Simulation summary

With r2SCAN+rVV10, we obtain for NaSc2B3 (P-3m1) a net moment of 0.0 μB/atom.
Calculations on Os<sub>2</sub>IrP<sub>6</sub> (Pnnm, #58) with DFT-r2SCAN yield a net moment of 0.0 μB/atom.
Calculations on CsCa<sub>2</sub>PdSbO<sub>6</sub> (C2/c, #15) with r2SCAN+rVV10 yield a net moment of 0.0 μB/atom.
Calculations on Mg4ON2 (R3m) with r2SCAN+rVV10 yield a net moment of 0.0 μB/atom.
Calculations on Nb<sub>4</sub>CoAl<sub>7</sub> (P-3m1, #164) with DFT-r2SCAN yield a net moment of 0.0 μB/atom.
With DFT-r2SCAN, we obtain for Sr3C4Te (C2/m) a net moment of 0.0 μB/atom.
With r2SCAN+rVV10, we obtain for RbPb<sub>2</sub>BiSe<sub>4</sub> (R-3m, #166) a net moment of 0.0 μB/atom.
Calculations on ordered K<sub>1.5</sub>Na<sub>0.5</sub>TeO<sub>3</sub> (P-3, #147) with r2SCAN+rVV10 yield a net moment of 0.0 μB/atom.
With DFT-r2SCAN, we obtain for CsAuSn<sub>15</sub>Te<sub>15</sub> (P1, #1) a net moment of 0.0 μB/atom.
With r2SCAN+U, we obtain for Y2HgMn4Te4O24 (P-1) a net moment of 0.0 μB/atom.
With r2SCAN+rVV10, we obtain for Al<sub>13</sub>AsP<sub>10</sub>Se<sub>3</sub> (P3, #143) a net moment of 0.0 μB/atom.
With DFT-r2SCAN, we obtain for HfAl<sub>4</sub>Si<sub>2</sub>C<sub>6</sub> (P-3m1, #164) a net moment of 0.0 μB/atom.
Calculations on NaLi5MgTe4 (R3m) with optB86b-vdW yield a net moment of 0.0 μB/atom.
With DFT-r2SCAN, we obtain for La<sub>4</sub>GeN<sub>2</sub> (Cmcm, #63) a net moment of 0.0 μB/atom.
With DFT-r2SCAN, we obtain for Th<sub>2</sub>U<sub>2</sub>Hf<sub>5</sub>P<sub>10</sub> (P-1, #2) (remark: the magnetic order is undecided) a net moment of 0.0 μB/atom.
With DFT-r2SCAN, we obtain for Fe<sub>2</sub>VAl (Fm-3m, #225) a net moment of 0.0 μB/atom.
With DFT-r2SCAN, we obtain for Tm<sub>3</sub>Al<sub>5</sub>O<sub>12</sub> (Pm, #6) (remark: 4f moments left out) a net moment of 0.0 μB/atom.
With r2SCAN+rVV10, we obtain for TbYB4 (P6/mmm) (remark: 4f moments left out) a net moment of 0.0 μB/atom.
With DFT-PBEsol, we obtain for CsTa68S8 (P4/mmm) a net moment of 0.0 μB/atom.
With DFT-r2SCAN, we obtain for Th<sub>7</sub>Ge<sub>2</sub>S<sub>6</sub> (Fm-3m, #225) a net moment of 0.0 μB/atom.
Calculations on NaBaSnTaO<sub>6</sub> (P4/nmm, #129) with DFT-r2SCAN yield a net moment of 0.0 μB/atom.
With DFT-r2SCAN, we obtain for CsInW<sub>2</sub>O<sub>8</sub> (P-3m1, #164) a net moment of 0.0 μB/atom.
With DFT-r2SCAN, we obtain for Na<sub>3</sub>Ge<sub>5</sub>TaO<sub>14</sub> (P321, #150) a net moment of 0.0 μB/atom.
With DFT-r2SCAN, we obtain for ZnSnF4 (C2/c) a net moment of 0.0 μB/atom.